Q: What does transition-state theory on r2SCAN+rVV10 (no better than guessing on published processes) give for the initial uptake of bis(ethylcyclopentadienyl)ruthenium after the inhibitor 3-hexyne (100 Pa; a layer with a one-molecule gap in each cell wherever it stays) on clean Co(0001) vs. SiOCH modelled as methylated a-SiO₂ with 2.8 Si-CH₃/nm² and 1.4 OH/nm² (precursor at 10 Pa) (remark: this method missed its lab check on sticking probabilities; first steps on ideal surfaces, not a film's selectivity; one patch of a glass that a learned potential made; the limits are for a further step that takes 1 s or no time; the slab may have a lower form; this approach missed its lab check on selectivity; uptake on Co(0001) is rough; uptake on SiOCH may be too high)?
A: The lower estimate of log10 of the relative uptake rate, Co(0001) vs. SiOCH, at T = 150 °C is 11.7 and the maximum log10 ratio of uptake rates, Co(0001) over SiOCH, at 150 °C (upper bound) is 15.6.